Calculated properties

crystal, space group, case, functional, remark, result
wurtzite-type ZnO containing 4.17 at.% substitutional selenium on an anion basis, -, "no applied stress, Zn48O46Se2 supercell, polarity inversion in 48 f.u. via the lowest-energy unconstrained route found", r2SCAN+rVV10, not checked against measurements, switching barrier 64.2 meV per formula unit
amorphous GaZnO_x (Ga/Zn = 5/1), -, "O atom (bonded to 3 Ga at 1.87 to 2.04 Å), melt-quench model no. 5, without defects", LAK on r2SCAN geometries, such values missed their lab check; a learned potential made the glass, quadrupole coupling C_Q of ¹⁷O 4.56 MHz
non-crystalline InGaZnO4 carrying 6.9 OH per nm² of surface, -, "C atom (in C8H20N2OTa; bonded to 3 H and C; one of 5 alike) of the adsorbed product of the step O-Ta(NtBu)(NEt2)2* + H2O → O-Ta(NtBu)(NEt2)(OH)* + HNEt2 (earlier: Ta(NtBu)(NEt2)3 binds at O-H and loses NEt2 as HNEt2), adsorption density 0.86 nm⁻²", HSE06 ΔSCF on r2SCAN+rVV10 geometries, "its lab check passed, but had no case like this; one small patch, and a learned potential made the glass; the surface is metastable, as it has a lower form; the product may have lower forms", "core-level C 1s binding energy (from the vacuum level of the adsorbate-free surface, calibrated to one measured line) 289.08 eV"
saturated AlN(10-10) with one Al–NH2 bond per topmost Al and one N–H bond per topmost N, -, "band of the antisymmetric Al-N stretch of N bonded to three Al and Hf (3 modes per cell) at the reacting site after the step N-H* + N-Hf(NH2)3* → (N)2Hf(NH2)2* + NH3 (earlier: HfCl4 binds at N-H and loses Cl as HCl, then NH3 replaces the grafted group's Cl with NH2, releasing HCl (three times)), 0.9 nm² supercell", rev-vdW-DF2, the product may have lower forms, mean length of the stretching bonds 1.866 Å
rhombohedral LaAlO3, R-3c, "pair made of nitrogen at the oxygen position and a lanthanum vacancy (NO–VLa), most stable geometry for each charge state", HSE06 hybrid DFT, "rough, as the host's stress is far from linear; it may have changed its form; not checked against measurements", "change in formation energy at +1% strain under uniaxial stress along [100] in the most favourable orientation (charge +2, Fermi level at the valence band top) -32 meV"
aqueous cleavage of the Ge-O bond of Ge(GeH3)3-OGeH3 (a cluster model of germanium's native oxide) by acid hydrolysis with H3O⁺, -, "3 additional explicit H₂O, etchant at 1 mol L⁻¹, associative reaction path", LC-ωPBE-D3(BJ)/SMD//B3LYP-D4, "this method missed its lab check; rough, as its top isn't a saddle", "Gibbs energy barrier at 25 °C (largest rise from the reactants or any minimum reached first) 33.1 kJ/mol; log10 of the Eyring rate per bond in s⁻¹ (25 °C, 1 mol/L of etchant) 7.0"
silicon nitride wet-etch step in which aqueous F⁻ with NH4⁺ breaks the Si-N bond of the model cluster Si(NH2)(OH)2-NHSiH3, -, "associative mechanism, 3 additional explicit waters, preformed etchant complex at 1 mol/L", r2SCAN-D4/SMD//B3LYP-D4, "this method missed its lab check; the change with temperature is unreliable; probably overstates the barrier, as another protonated group would leave first; ωB97M-V's Si-N barriers are far below those from measured etch rates", "log10 of the Eyring rate per bond in s⁻¹ (80 °C, 1 mol/L of preassociated etchant) 5.0"
bare (100)-oriented TiN surface, -, "ordered monolayer of the alkyne C12H5F17 (R-C≡CH → RCC* + ½ H2, R = 1H,1H,2H,2H-perfluorodecyl), areal density 3.2 nm⁻², 2-molecule supercell", BEEF-vdW on rev-vdW-DF2 geometries, this kind of calculation missed its lab check; such changes were mostly too negative, change in work function on coating 2.40 eV